Computed values

one added water molecule (whole or as two hydroxyls) in amorphous Ga-Zn oxide (Ga:Zn = 1:1), at a site beside a void where it rests at charge 0 as two hydroxyls, with O bonded to Zn at 2.01 Å, Zn at 2.04 Å, Zn at 2.07 Å, and O bonded to Zn at 1.95 Å, Zn at 1.97 Å, Zn at 2.15 Å; HSE06 (remark: a learned potential made the glass; not checked against measurements, and a related check on crystals missed; one site in one model; includes a lasting rearrangement of the glass); total energy of the two-hydroxyl configuration minus that of the molecular configuration -0.85 eV
one water molecule incorporated either molecularly or dissociatively (two OH) in amorphous InZnO of composition In:Zn = 1:3, at a site beside a void where it rests at charge 0 as two hydroxyls, with O bonded to Zn at 2.00 Å, In at 2.14 Å, Zn at 2.15 Å, and O bonded to Zn at 1.94 Å, Zn at 2.02 Å, Zn at 2.10 Å; r2SCAN (remark: a learned potential made the glass; not checked against measurements, and a related check on crystals missed; one site in one model; includes a lasting rearrangement of the glass); total energy of the two-hydroxyl configuration minus that of the molecular configuration -0.41 eV
H2O impurity (one molecule, intact or as two OH) in amorphous 1:2:1 In-Ga-Zn oxide, at a site beside a void where it rests at charge 0 as two hydroxyls, with O bonded to Ga at 1.96 Å, Ga at 1.98 Å, and O bonded to In at 2.22 Å, In at 2.27 Å, In at 2.28 Å; DD-PBE0 (remark: a learned potential made the glass; not checked against measurements, and a related check on crystals missed; one site in one model; includes a lasting rearrangement of the glass); total energy of the two-hydroxyl configuration minus that of the molecular configuration -0.82 eV